Calculations on Ga_i in monoclinic InGaZnO4 in P2/m (Ga and Zn ordered in rows, charge +2, spin 1/2, about Cs symmetry, nucleus: O with 1 Zn at 2.04 Å and 3 In at 2.10 to 2.16 Å, 2.1 Å from the atom with the most spin, mean of 2 alike) with HSE06 hybrid DFT (remark: this charge is never the stable one; the sign means little, as η is near 1) yield a ¹⁷O quadrupolar coupling constant C_Q of -1.81 MHz and an EFG asymmetry parameter η of 0.98.
With HSE06 hybrid DFT, we obtain for Pt_Ga in GaN (charge 0, spin 3/2, about C3v symmetry, nucleus: Ga with 4 N at 1.93 to 1.95 Å, 3.2 Å from the atom with the most spin, mean of 3 alike) a N↑ − N↓ in the atom's Voronoi cell of 0.007 electrons, a N_p↑ − N_p↓ in the atom's PAW sphere of 0.002 electrons and a d contribution to the site's PAW-sphere spin magnetisation of 0.004 electrons.
With LDA on r2SCAN+rVV10 geometries, we obtain for substitutional Y on the Al site at the 180° domain wall lying in the (21-30) plane of wurtzite AlN (IDB* wall with kinks 2½ cells apart that move as it steps, under +2% biaxial strain transverse to the polar axis, one defect of charge 0 per 82 Å² of wall) (remark: not checked against measurements) a barrier to the wall stepping through the defect in the more favourable direction of 0.578 eV, a barrier to the wall stepping through the defect in the less favourable direction of 0.600 eV, a largest overall uphill energy for the domain wall to get past the defect, easier of the two directions of 0.943 eV, a highest overall energy barrier for domain-wall motion past the defect in the harder direction of 1.009 eV and a total barrier to moving the same area of domain wall with no defect present of 0.779 eV.
With rev-vdW-DF2//r2SCAN+rVV10, we obtain for the reaction MoCl5 → MoCl4* + Cl* at a full inhibitor layer of pivalic acid (bound by tBuCOOH → C5H9O2* + ½ H2; 3.9 per nm²), less one molecule per cell, on bare TiN(100) (1.78 nm² cell) (remark: not checked against measurements; a product has no bond to the surface, and might desorb) an energy change of reaction from isolated reactants to adsorbed products of -1.63 eV.
With ωB97M-V without VV10//ωB97X-D3(BJ), we obtain for gaseous MoO2Cl2(OMe2) (name: dichloro(dimethyl ether)dioxomolybdenum) a net dipole moment of 4.46 D.
With a collision-limit estimate on r2SCAN-D4//PBE0-D3(BJ) with Lindemann falloff, we obtain for the gas-phase reaction Ir(CH2CHCHCH2)Cp → IrCp + CH2CHCHCH2 (remark: not checked against measurements; the products need a change of spin) a log10 of an upper bound on the rate constant in s⁻¹ at 300 °C, in 100 Pa of N2 of -20.2.
Calculations on the reaction La(acac)* + Hacac(g) → La(acac)2* + H* (on O) at a top La atom (originally bonded to 6 O) on clean h-La2O3(0001) (cell area 1.20 nm²) with r2SCAN+rVV10 (remark: not checked against measurements; crowded by its periodic images) yield a reaction energy of ligand uptake of -2.19 eV.
Calculations on the reaction Zn(C2H5)2* → Zn(C2H5)* + C2H5* on Mo(110) precovered with 10.7 F per nm² (1.12 nm² cell) with harmonic transition-state theory on RPBE//rev-vdW-DF2 (remark: the layer rearranges into a higher form than its reference, and a lower one may exist; an adsorbed state may be short-lived; the layer has a lower arrangement that the search missed; no saddle, as the path falls straight to the products; may be too fast, as any rise to the separated fragments isn't counted) yield a decadic logarithm of the forward rate coefficient in s⁻¹ at 200 °C of 10.2, a decadic logarithm of the forward rate coefficient in s⁻¹ at 300 °C of 10.6 and a decadic logarithm of the forward rate coefficient in s⁻¹ at 400 °C of 10.9.
Calculations on an In atom (neighbours O at 2.05, 2.09, 2.14, 2.18 and 2.20 Å; nearest metal Zn at 2.92 Å; 5.15 Å from the defect) at an O vacancy (charge +1; the missing O was bonded to 1 In, 2 Ga and 1 Zn; nearest metals Ga at 1.7 Å, Zn at 2.2 Å, In at 2.6 Å, Ga at 2.8 Å and Ga at 3.1 Å) in amorphous InGaZnO_x (In/Ga/Zn molar ratio 1/3/6) with HSE06 on r2SCAN geometries (remark: a learned potential made the glass; this form is never the stable one in HSE06) yield a s-projected atomic spin population (PAW sphere) of 0.002 electrons, a n_p↑ − n_p↓ within the atomic PAW sphere of 0.001 electrons and a net spin of d character in the atom's projector augmented-wave sphere of 0.001 electrons.
Calculations on an isolated Co adatom on one pseudomorphic Co layer grown on Cu(111) with transition-state theory on r2SCAN+rVV10 with PBEsol's prefactor (remark: not checked against measurements; the added element's arrangement is assumed) yield a single-path hopping rate in the most favourable direction at 25 °C of 1.3e+11 s⁻¹.
Calculations on the (B_Si + Al_Si) complex in Si (charge -1, spin 1/2, about C3v symmetry, nucleus: Si with 4 Si at 2.36 to 2.37 Å, 5.75 Å from the atom with the most spin, mean of 3 alike) with HSE06 hybrid DFT (remark: probably depends on the cell's size) yield a N↑ − N↓ in the atom's Voronoi cell of 0.011 electrons, a N_p↑ − N_p↓ in the atom's PAW sphere of 0.004 electrons and a d contribution to the site's PAW-sphere spin magnetisation of 0.001 electrons.
Calculations on the elementary step CHOH* + * → COH* + H* on tetragonal MoSi2(112) with Si termination with harmonic transition-state theory on RPBE//rev-vdW-DF2 yield a log10 of the reverse rate constant in s⁻¹ at 300 °C, per site at unit coverages of 3.2.
With r2SCAN+rVV10, we obtain for a single Ru adatom on a pseudomorphic Ir monolayer on Ru(0001) (remark: not checked against measurements; functionals disagree on its spin; the added element's arrangement is assumed) an adatom migration barrier for hopping in the most favorable direction of 0.252 eV.
With r2SCAN meta-GGA, we obtain for gadolinium-doped Hf0.5Zr0.5O2 in the polar Pca2_1 phase, Gd on 12.5% of cation sites with compensating V_O on 3.12% of O sites (ε_biax = -2%, (001) film, one Hf14Zr14Gd4O62 SQS, monodomain, axes: 1 long, 3 along P (P = 0 in fluorite)) (remark: not checked against measurements) an elastic tensor component C11 of 379 GPa, an elastic tensor component C22 of 386 GPa, an elastic tensor component C33 of 409 GPa, an elastic tensor component C23 of 150 GPa, an elastic tensor component C13 of 134 GPa and an elastic tensor component C12 of 183 GPa.
Calculations on the gas-phase electron-impact dissociative ionization e + SnF3Cl → SnF2Cl⁺ + F + 2e with r2SCAN-D4//ωB97X-D3(BJ) (remark: not checked against measurements) yield a thermochemical threshold at 0 K of 14.11 eV.
Calculations on gaseous AlCl(NMe3) (name: chloro(trimethylamine)aluminium) with ωB97X-D3(BJ) yield a ZPVE of 3.400 eV.